Task: estimate the r²SCAN+D3(BJ) result for VNICl₃ (P1̄, No. 2) (remark: doubtful).
Answer: reciprocal of the direction-averaged inverse hole effective mass 1.925 m0

Q: What does r²SCAN+D3(BJ) give for cadmium tin zinc oxide (CdSnZnO₃) (P2₁/m, No. 11) (remark: doubtful)?
A: The reciprocal of the direction-averaged inverse hole effective mass is 0.931 m0.

Task: estimate the rVV10 result for a 2D form of gallium sulfide (GaS₂) (P1̄, No. 2) (thickness of 3 layers).
Answer: reciprocal of the direction-averaged inverse hole effective mass 3.422 m0

Task: estimate the r²SCAN+rVV10 result for sodium lithium rhodium sulfide (Na₂LiRh₃S₆) (R3̄, No. 148).
Answer: reciprocal of the direction-averaged inverse hole effective mass 1.347 m0

Task: estimate the DFT-r2SCAN result for SnGeSi2O8 (P1) (remark: doubtful).
Answer: reciprocal of the direction-averaged inverse hole effective mass 2.916 m0

Task: estimate the r²SCAN+D3(BJ) result for indium sulfide (In₂S₃) (Cmc2₁, No. 36).
Answer: reciprocal of the direction-averaged inverse hole effective mass 0.809 m0

Task: estimate the DFT-PBEsol result for Na₆H₂ClF₃ (Cm, No. 8) (remark: doubtful).
Answer: reciprocal of the direction-averaged inverse hole effective mass 1.985 m0

Task: estimate the r²SCAN+D4 result for CsRbHOCl (Cm, No. 8).
Answer: reciprocal of the direction-averaged inverse hole effective mass 2.317 m0

Task: estimate the GLLB-SC result for a 2D form of Sn₂PtS₄Se₂ (Cm, No. 8) (1-layer).
Answer: reciprocal of the direction-averaged inverse hole effective mass 0.433 m0

Task: estimate the r²SCAN+rVV10 result for gallium telluride (Ga₂Te₅) (Cmc2₁, No. 36) (remark: doubtful).
Answer: reciprocal of the direction-averaged inverse hole effective mass 0.495 m0

Q: What does TASK give for Ge₂PN₃ (P2₁, No. 4)?
A: The reciprocal of the direction-averaged inverse hole effective mass is 0.558 m0.

Q: What does DFT (LDA) give for cesium copper silver oxide (Cs₄CuAg₃O₄) (Fmm2, No. 42) (remark: doubtful)?
A: The reciprocal of the direction-averaged inverse hole effective mass is 2.978 m0.

Task: estimate the DFT-PBEsol result for ordered Mg₀.₄Cd₀.₆S₀.₈Se₀.₂ (Imm2, No. 44).
Answer: reciprocal of the direction-averaged inverse hole effective mass 0.436 m0, G_Hill 17.04 GPa, Young's modulus (Voigt–Reuss–Hill average) 46.51 GPa, VRH Poisson's ratio 0.365 and speed of sound (longitudinal, polycrystalline) 4.465 km s⁻¹

Task: estimate the rev-vdW-DF2 result for Bi₂SSeTe (P2₁/m, No. 11) (remark: doubtful: the gap is so narrow that the bands may be inverted).
Answer: reciprocal of the direction-averaged inverse hole effective mass 0.168 m0

Task: estimate the TPSS result for Sc₂In₂AlGa₂N₇ (Cm, No. 8) (remark: doubtful).
Answer: reciprocal of the direction-averaged inverse hole effective mass 0.921 m0

Q: What does WC give for SiCO4 (P1) (remark: doubtful)?
A: The reciprocal of the direction-averaged inverse hole effective mass is 3.640 m0.

Task: estimate the DFT-r2SCAN result for CdHgZn3Te5 (Cm).
Answer: reciprocal of the direction-averaged inverse hole effective mass 0.196 m0

Q: What does SCAN+rVV10 give for potassium rubidium cadmium phosphide (KRb₃CdP₂) (R3m, No. 160)?
A: The reciprocal of the direction-averaged inverse hole effective mass is 2.481 m0 and the energy relative to the composition-weighted average of Rb₄CdP₂ and K₄CdP₂ in their R3̄m forms is 6.355 meV/atom.

Q: What does DFT-PBEsol give for Cs₂PbCl₂At₂ (I4/mmm, No. 139)?
A: The reciprocal of the direction-averaged inverse hole effective mass is 0.599 m0, the G_Hill is 5.06 GPa, the Young's modulus (Voigt–Reuss–Hill average) is 13.60 GPa, the C11 is 38.54 GPa and the C12 is 8.39 GPa.

Task: estimate the WC result for Zn6SiGe2O12 (P1).
Answer: reciprocal of the direction-averaged inverse hole effective mass 3.415 m0

Q: What does LDA+U give for MnPbTeO₆ (P312, No. 149) (remark: not the ground state)?
A: The reciprocal of the direction-averaged inverse hole effective mass is 0.537 m0 and the maximum site-projected spin moment is 3.020 Bohr magnetons.

Task: estimate the DFT-r2SCAN result for InNO2 (P3121).
Answer: reciprocal of the direction-averaged inverse hole effective mass 0.824 m0, G_Hill 7.78 GPa, Young's modulus (Voigt–Reuss–Hill average) 20.87 GPa, C11 31.94 GPa, C12 19.16 GPa and C13 13.90 GPa

Task: estimate the DFT-r2SCAN result for AlAsO₄ (Cmmm, No. 65).
Answer: reciprocal of the direction-averaged inverse hole effective mass 1.278 m0

Q: What does DFT-HSE06 give for ordered Rb₀.₅Li₀.₅HBrCl (C2, No. 5)?
A: The reciprocal of the direction-averaged inverse hole effective mass is 1.730 m0 and the energy relative to the composition-weighted average of RbLiH₂Cl₄ and RbLiH₂Br₄ in their I222 forms is -13.48 meV/atom.